MACE-MPA-0 (machine-learned potential) run on HgPt₃Al₈ (space group Pm3̄m, cubic) finished: volume = 18 Å³/atom
DFT (r2SCAN) run on MnNi₅ (space group Cmmm, orthorhombic), +2.25% shear strain between [100] and [010] finished: mean distance to the nearest neighbour = 2.448 Å, shortest distance from Mn to its first shell of neighbours = 2.475 Å, longest distance from Mn to its first shell of neighbours = 2.531 Å
hybrid DFT (HSE06) run on LaNi₂As₂ (space group I4/mmm, tetragonal), +1.5% biaxial strain in the (001) plane, other dimensions held finished: lowest optical phonon at the zone centre (negative if imaginary) = 27.52 cm⁻¹
r2SCAN+D4 run on InGaSTe2 (space group Cc) (remark: doubtful: it includes the strain energy of another functional's geometry) finished: formation energy = -0.5 eV/atom
DFT (LDA) run on zinc-blende SiGe (space group F4̄3m, cubic) finished: volume = 21 Å³/atom
DFT (r2SCAN) run on Ca4N2HBr (space group R-3m) finished: density = 3.080 g/cm³, mean distance to the nearest neighbour = 2.540 Å, lattice constant a = 3.636 Å, lattice constant c = 38.03 Å, mean distance from the Br site to its 6 nearest neighbours = 3.067 Å
PBEsol+DMFT run on Ba₂NiAuAs₂ (space group P6̄m2, hexagonal) finished: largest lasting moment of a d shell in the paramagnet = 0.478 μB, largest instantaneous moment of a d shell = 1.004 μB, mass enhancement of the quasiparticles = 2.408
vdW-DF3-opt1 run on Cd₂HgSe₃ (space group P3m1, trigonal) finished: calculated band gap = 0.0 eV
GAM run on MgCuZnCdSe4 (space group I-4), at 6 GPa finished: volume = 24 Å³/atom
DFT (PBEsol) run on MgLaYAl (space group F4̄3m, cubic) finished: lowest optical phonon at the zone centre (negative if imaginary) = 140.5 cm⁻¹, electron-phonon coupling constant λ = 0.292, electrons' mean free path at 300 K = 4.353 nm
AM05 run on In₅GaP₆ (space group P4̄m2, tetragonal) finished: electron effective mass = 0.06 m_e
DFT (r2SCAN) run on Pb2Zn2STe2Se (space group Pm) finished: mean distance from the Pb site to its 4 nearest neighbours = 3.042 Å
PET-OMat-S (machine-learned potential) run on zinc orthostannate (space group I4̄2m, tetragonal) finished: lowest optical phonon at the zone centre (negative if imaginary) = 129.5 cm⁻¹
DFT (r2SCAN) run on NbZrCGe (space group P-6m2) finished: resistivity from phonons at 300 K (in the basal plane) = 47.26 μΩ cm, resistivity from phonons at 300 K (along c) = 90.92 μΩ cm, electron-phonon coupling constant λ = 1.348, electrons' mean free path at 300 K = 2.981 nm
DFT (LDA) run on LaCePt₂In₆ (space group Amm2, orthorhombic) (remark: doubtful: it includes the strain energy of another functional's geometry) finished: energy of mixing from LaPtIn3 and CePtIn3 in the I4mm structure = 0.312 meV/atom
DFT (r2SCAN) run on FeCo₂In₂Ga₂ (space group Fmmm, orthorhombic) (remark: doubtful) finished: mean distance from Ga to its 6 nearest neighbours = 2.591 Å
DFT (r2SCAN) run on α-Ti (space group P63/mmc), -1.2% biaxial strain in the (10-10) plane (remark: without LO-TO splitting) finished: highest zone-center phonon = 187 cm-1
DFT (r2SCAN) run on PdAg₃ (space group P6₃/mmc, hexagonal) finished: resistivity at 300 K = 2 μΩ cm
AM05 run on NiCuGe (space group Amm2, orthorhombic) finished: density of states within about 0.2 eV of the Fermi level = 0.528 states/eV per atom
hybrid DFT (HSE06) run on ScBiO₃ (space group C2/m, monoclinic) finished: calculated band gap = 3.4 eV
r2SCAN+D4 run on Tl₃GaO₄Cl₄ (space group Fmm2, orthorhombic) finished: static dielectric constant = 12
SCAN0 run on Mg₂CdZnO₄ (space group P4̄m2, tetragonal), at 4 GPa finished: calculated smallest direct gap = 3.942 eV
hybrid DFT (HSE06) run on Zn₄SnSiO₈ (space group I4̄, tetragonal) finished: highest zone-centre vibration of the computed cell = 867.4 cm⁻¹
r2SCAN+rVV10 run on Sn₂GeSiO₈ (space group Cmmm, orthorhombic) finished: hole mass (harmonic mean over directions) = 1.378 m_e